DFT results

crystal  system  method  lowest of the three vibrational frequencies of B (host atoms fixed) [cm^-1]  B vibrational frequency (second highest of three modes, frozen lattice) [cm^-1]  wavenumber ν̃ of the highest of three localised boron vibrations in a static lattice [cm^-1]
B* on Al/Rh-terminated RhAl(110)  B coverage 1.3 atoms/nm², lowest-energy site  rev-vdW-DF2  259  554  595